Compound	Space group	Method	Result
Ca7W4O19	C2/m	r2SCANh	ε_∞ 4.20; lowest optical phonon frequency at Γ -132 cm^-1; highest zone-centre phonon wavenumber with the longitudinal-optical (LO) correction 949 cm^-1
Ca2BiScO6	P2_1/c, no. 14	r2SCAN	ε_∞ 4.44; lowest optical phonon frequency at Γ 86 cm^-1; highest zone-centre phonon wavenumber with the longitudinal-optical (LO) correction 686 cm^-1; average frequency of the IR-active modes 157 cm^-1